DFT results

DFT-r2SCAN run on Cu9 La1 Zn2 (I4_1/amd, #141) finished: nearest neighbours (Cu–Zn) = 2.46 Å, nearest neighbours (La–Cu) = 3.19 Å